{"compound": "hexagonal EuPdP(11-20) surface", "space_group": "P63/mmc", "system": "6.2 Å thick film", "method": "HSE12", "remark": "doubtful: it includes the strain energy of another functional's geometry", "surface energy per unit area [J/m²]": 1.19}
{"compound": "Sn3Se4", "space_group": "C2/m", "system": "(110) surface, 11.5 Å film", "method": "r2SCAN meta-GGA", "surface energy per unit area [J/m²]": 0.21}
{"compound": "GdAu2Si2", "space_group": "I4/mmm", "system": "(100) surface, 6.3 Å film", "method": "DFT (PBEsol)", "surface energy per unit area [J/m²]": 1.33}
{"compound": "Y2PTe", "space_group": "P63/mmc", "system": "(11-20) surface, 10.1 Å film", "method": "PET-OMat-S (machine-learned potential)", "surface energy per unit area [J/m²]": 1.07}